InZr2 [C2/m]; r2SCAN meta-GGA; intensity reflection coefficient at 450 nm 56 %; intensity reflection coefficient at 550 nm 54 %; intensity reflection coefficient at 633 nm 53 %; intensity reflection coefficient at 650 nm 53 %
C6F12Te2 [P2_1/c]; r²SCAN+rVV10; ΔE_hull 325 meV atom⁻¹; E_coh 4.42 eV/atom; ρ_calc 3.37 g/cm^3; ΔHf (incl. SOC) -1.320 eV/atom
AlIr5Ta4 [Pmmm]; r2SCAN meta-GGA; enthalpy of formation -0.68 eV/atom
distorted perovskite HfS3Sr; r2SCAN meta-GGA; K/G 1.82; vl 5.14 km/s; vt 2.89 km/s; vm 3.22 km/s; Debye temperature 336 K; κph,min 0.75 W/mK